Calculated properties

Q: What does r2SCAN+rVV10 give for FrKH2 (space group R-3m)?
A: The field gradient Vzz (H) is 0.00 ×10²¹ V/m².

Q: What does DFT (r2SCAN) give for Ca5YPt6 (space group Cmmm)?
A: The field gradient Vzz (Y) is 0.46 ×10²¹ V/m² and the field gradient's asymmetry (Y) is 0.87.

Q: What does r2SCAN+U give for NaCaMoF6 (space group P-31c)?
A: The field gradient Vzz (F) is 7.13 ×10²¹ V/m² and the field gradient's asymmetry (F) is 0.43.

Task: estimate the r2SCAN+U result for AgFe(CO3)2 (space group R-3).
Answer: field gradient Vzz (O) 12.1 ×10²¹ V/m², field gradient's asymmetry (O) 0.94, quadrupole coupling size (O) 7.49 MHz and highest NQR line (O) 2.00 MHz

Task: estimate the r2SCAN+rVV10 result for K2LaInI6 (space group R3).
Answer: field gradient Vzz (La) 0.017 ×10²¹ V/m², field gradient's asymmetry (La) 0.00, quadrupole coupling size (La) 0.083 MHz, highest NQR line (La) 0.018 MHz, field gradient Vzz (In) 1.24 ×10²¹ V/m² and field gradient's asymmetry (In) 0.00

Task: estimate the DFT (r2SCAN) result for La2YSn7 (space group Cmmm).
Answer: field gradient Vzz (La) -3.39 ×10²¹ V/m², field gradient's asymmetry (La) 0.26, quadrupole coupling size (La) 16.9 MHz, highest NQR line (La) 3.59 MHz, field gradient Vzz (Y) -2.06 ×10²¹ V/m² and field gradient's asymmetry (Y) 0.19

Q: What does DFT (r2SCAN) give for Nb4ZnC2As (space group P-6m2)?
A: The field gradient Vzz (As) is -3.74 ×10²¹ V/m², the field gradient's asymmetry (As) is 0.00, the quadrupole coupling size (As) is 28.1 MHz and the highest NQR line (As) is 14.1 MHz.

Task: estimate the DFT (r2SCAN) result for YPtAl (space group Pnma).
Answer: field gradient Vzz (Y) 5.30 ×10²¹ V/m², field gradient's asymmetry (Y) 0.06, field gradient Vzz (Al) -1.09 ×10²¹ V/m², field gradient's asymmetry (Al) 0.76, quadrupole coupling size (Al) 3.86 MHz and highest NQR line (Al) 1.06 MHz